{"compound": "amorphous InGaZnO4 of low density (5.24 g/cm³)", "system": "12 O atoms (those within 4 Å of the defect) at an O vacancy holding one H (charge -1; as H on metal; the missing O was bonded to 2 Ga and 2 Zn; nearest metals Ga at 1.8 Å, Zn at 2.5 Å, Ga at 2.9 Å, In at 3.3 Å and Zn at 3.5 Å)", "method": "r2SCAN", "remark": "not checked against measurements; a learned potential made the glass; it may ionize in a larger cell; metals trap two of the electrons, and in HSE06 such forms are almost never as stable as charge +1; includes a lasting rearrangement of the glass; without the cell's charged background, about 0.2 eV higher per unit of positive charge", "mean O 1s ΔBE (initial state, same atoms, defective minus defect-free) [eV]": -0.12}